compound & symmetry & system & method & result \\
\hline
RbNb3O8 & P21/m & (001) surface, slab: large & the study of adsorption in HSE06+D4 (starting from r2SCAN's structures) & HSE06-D4 adsorption energy of OH 2.39 eV \\
FeSbO4 (11-1) surface & P2/c & slab: large & the study of adsorption in HSE06+D4 (starting from r2SCAN's structures) & HSE06-D4 adsorption energy of OH 1.39 eV \\
orthorhombic perovskite SrHfO3 (001) surface & Pnma & slab: large & the study of adsorption in HSE06+D4 (starting from r2SCAN's structures) & HSE06-D4 adsorption energy of OH 0.91 eV \\
Ni2SiP (100) surface & Pnma & - & the study of adsorption in HSE06+D4 (starting from r2SCAN's structures) & HSE06-D4 adsorption energy of OH -0.49 eV; adsorption energy ΔE_Cl calculated with HSE06+D4 -0.61 eV; E_ads(Cl) − E_ads(OH) (HSE06+D4) -0.12 eV \\
2H-BaNiO3 (10-10) surface & - & slab: large & the study of adsorption in HSE06+D4 (starting from r2SCAN's structures) & HSE06-D4 adsorption energy of OH 1.73 eV \\
CsNb3O8 & Pnma & (001) surface & the study of adsorption in HSE06+D4 (starting from r2SCAN's structures) & HSE06-D4 adsorption energy of OH 2.41 eV \\
NiHfW3O12 (100) surface & P213 & - & the study of adsorption in HSE06+D4 (starting from r2SCAN's structures) & HSE06-D4 adsorption energy of OH 1.24 eV \\
corundum-type Mg4Ta2O9 (0001) surface & - & slab: large & the study of adsorption in HSE06+D4 (starting from r2SCAN's structures) & HSE06-D4 adsorption energy of OH 2.05 eV \\
Li2Te2O5 (110) surface & Pbcn & slab: large & the study of adsorption in HSE06+D4 (starting from r2SCAN's structures) & HSE06-D4 adsorption energy of OH 1.83 eV \\
TmTaO4 & P2/c & (010) surface & the study of adsorption in HSE06+D4 (starting from r2SCAN's structures) & HSE06-D4 adsorption energy of OH 2.12 eV \\
NdAlO3 perovskite (11-20) surface & R-3c & - & the study of adsorption in HSE06+D4 (starting from r2SCAN's structures) & HSE06-D4 adsorption energy of OH 1.17 eV \\
NiV2O6 (001) surface & P2/m & slab: large & the study of adsorption in HSE06+D4 (starting from r2SCAN's structures) & HSE06-D4 adsorption energy of OH 2.32 eV \\
kyawthuite (BiSbO4) & C2/c & (100) surface, slab: large & the study of adsorption in HSE06+D4 (starting from r2SCAN's structures) & HSE06-D4 adsorption energy of OH 2.39 eV \\